r²SCAN on r²SCAN+rVV10 geometries gives tetragonal Mg-doped BaTiO₃ with the Mg_Ti–V_O pair sitting at its 180° (100) domain wall (a, b matched to SrTiO₃, Q = 0 e, positions (0.5, 0.5, 0.5) and (0.5, 0.5, 0) relative to the paraelectric parent cell, defect density 1 per 65 Å² of wall) (remark: not checked against measurements; the defect partly reverses its neighbours) an E_bind (defect–wall, positive when attractive) of 0.022 eV and a magnitude of the defect energy difference between the two domains of 0.038 eV.
HSE06 on r²SCAN+rVV10 geometries predicts that Lu-for-Al substitution at the (101̄0) 180° domain wall of wurtzite-structure AlN (zigzag inversion domain boundary (IDB*), charge state q = 0, one defect per 185 Å² of wall) (remark: not checked against measurements) has an E_bind (defect–wall, positive when attractive) of 0.064 eV and a magnitude of the defect energy difference between the two domains of 0.000 eV.
PBEsol on r²SCAN+rVV10 geometries gives 180° domain wall on (010) in ferroelectric orthorhombic Pca2_1 ZrO₂ with N substituted for O at the wall (tetragonal motif maintained across the boundary, polar layers not offset, defect with charge -1 at (0.25, 0.75, 0.25) in the paraelectric parent cell, O site in 3-fold coordination, 54 Å² of boundary per defect) (remark: not checked against measurements; the wall slides freely from some places; uncorrected for its images' field, which can attract the wall) an E_bind (defect–wall, positive when attractive) of 0.381 eV.
r²SCAN+rVV10 predicts that polar orthorhombic Pca2₁ HfO₂ with an O vacancy at the 180° domain wall on (010) (with the tetragonal pattern kept and the polar layers in register, at -1% biaxial strain across the polar axis, charge 0, defect at (0.25, 0.75, 0.25) of the non-polar parent's cell, 3-fold O site, one defect per 53 Å² of wall) (remark: not checked against measurements) has an E_bind (defect–wall, positive when attractive) of 0.070 eV and a magnitude of the defect energy difference between the two domains of 0.000 eV.
PBEsol on r²SCAN+rVV10 geometries predicts that 180° domain wall on (100) in ferroelectric orthorhombic Pca2_1 HfO₂ with Mg substituted for Hf at the wall (tetragonal-reversed, polar-in-register wall, charge -2, position (0, 0, 0) of the non-polar parent unit cell, one defect every 51 Å² of wall) (remark: not checked against measurements; uncorrected for its images' field, which can attract the wall) has an E_bind (defect–wall, positive when attractive) of 0.290 eV and a magnitude of the defect energy difference between the two domains of 0.001 eV.
r²SCAN on r²SCAN+rVV10 geometries gives 180° domain wall on (110) in ferroelectric orthorhombic Pca2_1 HfO₂ with Gd substituted for Hf at the wall (tetragonal-reversed, polar-in-register wall, charge -1, position (0, 0, 0) of the non-polar parent unit cell, one defect every 73 Å² of wall) (remark: not checked against measurements; uncorrected for its images' field, which can attract the wall) an E_bind (defect–wall, positive when attractive) of 0.058 eV and a magnitude of the defect energy difference between the two domains of 0.002 eV.
r²SCAN on r²SCAN+rVV10 geometries gives the Sr_Hf defect at the head-to-tail 90° (011) domain wall in Pca21 HfO₂ (twinning by the b/c axis swap (a,c,b), defect in charge state -2 located at (0, 0, 0) in the cell of the nonpolar parent structure, one per 74 Å² of twin wall) (remark: not checked against measurements; the periodic cell distorts the wall's potential step; the wall slides freely from some places; the wall is held partway through a step, so it depends on the defects' spacing; uncorrected for its images' field, which can attract the wall) an E_bind (defect–wall, positive when attractive) of 0.184 eV.
HSE06 on r²SCAN+rVV10 geometries predicts that Sc-for-Zn substitution at the (213̄0) 180° domain wall of wurtzite-structure ZnO (IDB* structure, kink-kink separation 2.5 cells, kink-mediated wall motion using the existing kinks, defect charge state q = +1, areal density 1/(89 Å²) on the wall) (remark: not checked against measurements; uncorrected for its images' field, which can attract the wall) has an E_bind (defect–wall, positive when attractive) of 0.058 eV and a magnitude of the defect energy difference between the two domains of 0.001 eV.